Computed values

| Formula | Space group | System | Method | Remark | Formation energy E_f [eV] |
|---|---|---|---|---|---|
| CrPO5 | Cc | neutral antisite P on the Cr sublattice (PCr), 28-atom cell, μ_i = μ_i(pure element) | r²SCAN+rVV10 | - | 0.92 |
| CoFeBaP2 | I-4m2 | neutral antisite Fe on the Co sublattice (FeCo), 25-atom cell, μ_i = μ_i(pure element) | vdW-DF-cx | doubtful: it includes the strain energy of another functional's geometry | 0.08 |
| SrHf3N4 | P63/mmc | neutral Sr interstitial, 48-atom cell, from the pure elements | SevenNet-l3i5 (machine-learned potential) | - | 8.51 |
| WNbS2Te2 | - | neutral antisite S on the Te sublattice (STe) (next to 2 Nb and 1 W) in a sheet, 36-atom cell, μ_i = μ_i(pure element) | SOGGA | doubtful: it includes the strain energy of another functional's geometry | -0.93 |
| Al4Ir3Ru3Ti2 | Imm2 | neutral Ru vacancy (VRu) (site 2 of 3), 24-atom cell, μ_i = μ_i(pure element) | r²SCAN | - | 2.33 |
| Al3In2BAs6 | Cm | neutral In vacancy (VIn) (site 2 of 2), 36-atom cell, μ_i = μ_i(pure element) | PBEsol | - | 2.48 |
| Bi5Sn2Sr4 | P-1 | neutral Sn vacancy (VSn), 33-atom cell, μ_i = μ_i(pure element) | r²SCAN | - | 0.43 |
| Cu6CaSb4 | P3 | neutral Sb vacancy (VSb) (9-fold site), 33-atom cell, μ_i = μ_i(pure element) | r²SCAN+SOC | doubtful: it includes the strain energy of another functional's geometry | 1.07 |
| RuHf2Si2 | P4/mbm | neutral antisite Ru on the Si sublattice (RuSi), 30-atom cell, μ_i = μ_i(pure element) | r²SCAN | - | 2.35 |
| Co5Ge | Cmmm | neutral Co vacancy (VCo) (site 1 of 3), 36-site supercell, μ_Co at the Co-rich limit | r²SCAN+rVV10 | doubtful: it includes the strain energy of another functional's geometry | 0.90 |
| ZnMg7O8 | Cm | neutral O vacancy (VO) (site 7 of 8), 32-atom cell, μ_i = μ_i(pure element) | LDA | doubtful: it includes the strain energy of another functional's geometry | 6.77 |
| Al5InSc2N8 | Pm | neutral N vacancy (VN) (site 5 of 8), 32-atom cell, μ_i = μ_i(pure element) | PBEsol | - | 2.41 |
| FeMnZrHf | F-43m | neutral antisite Zr on the Hf sublattice (ZrHf), 32-atom cell, μ_i = μ_i(pure element) | r²SCAN | doubtful: the cell may not be fully relaxed | -0.25 |
| SnAgScS4 | Imma | neutral antisite Ag on the Sn sublattice (AgSn), 28-atom cell, μ_i = μ_i(pure element) | r²SCAN+D3(BJ)-ATM | - | 2.75 |
| cubic BiK3 | - | neutral Cu interstitial defect (Cu_i), 32-site supercell, μ_K at the K-rich limit | HSE06 | doubtful: it includes the strain energy of another functional's geometry | 1.46 |
| Nb4Ta2As3P3 | Imm2 | neutral Ta vacancy (VTa) (next to 2 As and 4 P), 48-atom cell, μ_i = μ_i(pure element) | r²SCAN | - | 3.95 |